Crystal & Symmetry & Theory & Remark & Result \\
\hline
La$_4$PAsBiSb & No. 10 & MACE-MPA-0 (machine-learned potential) & - & Hill shear modulus 33.81 GPa; Young's modulus (Voigt–Reuss–Hill average) 84.16 GPa; ν (Hill average) 0.245; polycrystalline P-wave velocity 3.946 km s⁻¹; polycrystalline transverse sound velocity 2.294 km s⁻¹; θ$_D$ from the mean sound velocity 238.5 K \\
Al$_4$PtNi intermetallic & No. 65 & EAM (force field) & doubtful: it relaxed to a cell whose proportions differ from the given one's by over 8% & Hill shear modulus 46.16 GPa; Young's modulus (Voigt–Reuss–Hill average) 124.3 GPa; ν (Hill average) 0.347; polycrystalline P-wave velocity 5.399 km s⁻¹; polycrystalline transverse sound velocity 2.614 km s⁻¹; θ$_D$ from the mean sound velocity 356.1 K \\
Mg$_3$Pd$_2$Ag$_3$ intermetallic & No. 189 & SevenNet-0 (machine-learned potential) & - & Hill shear modulus 23.66 GPa; Young's modulus (Voigt–Reuss–Hill average) 64.26 GPa; elastic constant C$_{11}$ 122.3 GPa; elastic constant C$_{12}$ 68.52 GPa; elastic constant C$_{13}$ 57.41 GPa; elastic constant C$_{33}$ 85.28 GPa \\
Nb$_2$Ni$_3$RhAl$_6$ intermetallic & No. 107 & PET-OMat-S (machine-learned potential) & - & Hill shear modulus 75.10 GPa; Young's modulus (Voigt–Reuss–Hill average) 194.4 GPa; maximum zone-centre phonon frequency ω$_{max}$ of the modelled cell 343.9 cm^-1; energy of mixing ΔE$_{mix}$ (reference states: NbNi$_2$Al$_3$ and NbRh$_2$Al$_3$, both in space group P4/mmm) 12.63 meV/atom; ν (Hill average) 0.295; polycrystalline P-wave velocity 6.429 km s⁻¹ \\
AlGa$_4$N$_2$As$_3$ & No. 160 & PET-MAD-S 1.6 (machine-learned potential) & - & Hill shear modulus 44.17 GPa; Young's modulus (Voigt–Reuss–Hill average) 113.9 GPa; elastic constant C$_{11}$ 139.9 GPa; elastic constant C$_{12}$ 62.86 GPa; elastic constant C$_{13}$ 52.47 GPa; elastic constant C$_{33}$ 202.4 GPa \\
YPdAs (yttrium palladium arsenide) & No. 62 & PET-OMat-S (machine-learned potential) & - & Hill shear modulus 50.02 GPa; Young's modulus (Voigt–Reuss–Hill average) 129.1 GPa; ν (Hill average) 0.291; polycrystalline P-wave velocity 4.697 km s⁻¹; polycrystalline transverse sound velocity 2.552 km s⁻¹; θ$_D$ from the mean sound velocity 315.1 K \\
SrIrNiB$_2$ (strontium iridium nickel boride) & No. 119 & MACE-MPA-0 (machine-learned potential) & - & Hill shear modulus 45.74 GPa; Young's modulus (Voigt–Reuss–Hill average) 116.8 GPa; elastic constant C$_{11}$ 202.5 GPa; elastic constant C$_{12}$ 38.37 GPa; elastic constant C$_{13}$ 48.18 GPa; elastic constant C$_{33}$ 124.1 GPa \\
CdZnMgGe$_3$As$_6$ & No. 1 & PET-OMat-S (machine-learned potential) & - & Hill shear modulus 26.18 GPa; Young's modulus (Voigt–Reuss–Hill average) 67.30 GPa; maximum zone-centre phonon frequency ω$_{max}$ of the modelled cell 304.0 cm^-1; energy of mixing ΔE$_{mix}$ (reference states: MgZn$_2$Ge$_3$As$_6$ and MgCd$_2$Ge$_3$As$_6$, both in space group C2) 3.456 meV/atom; ν (Hill average) 0.285; polycrystalline P-wave velocity 4.275 km s⁻¹ \\